DFT results

1. amorphous SiO2 with 4.1 OH per nm², C atom (in C2H7O2Si; bonded to 3 H and Si) of the adsorbed product of the step O-SiMe(OMe)2* + H2O → O-SiMe(OH)(OMe)* + MeOH (earlier: SiMe(OMe)3 binds at O-H and loses OMe as MeOH), coverage 0.69 per nm²: r²SCAN+rVV10 (remark: one small patch, and a learned potential made the glass; the surface is metastable, as it has a lower form; the product may have lower forms) bond length C-H 1.09 Å, bond length C-Si 1.84 Å, height above the adsorbate-free surface's top heavy atom 2.2 Å